We ran GGA-PBEsol on Ba₂Er₂O₅ (space group C2/m) ((010) in-plane biaxial strain of +2.25%, no out-of-plane cell relaxation) and found that its nearest-neighbor distance averaged over all atoms is 2.347 Å, its shortest O–neighbor distance in the first coordination shell is 2.203 Å and its longest O–neighbour distance in the first coordination sphere is 3.138 Å.
We ran r²SCAN on CaCd2In (space group Fm-3m) (on the lattice of CaAg2In) and found that its nearest-neighbor distance averaged over all atoms is 3.035 Å and its ⟨d⟩ from the Cd site to its 8 NNs is 3.035 Å.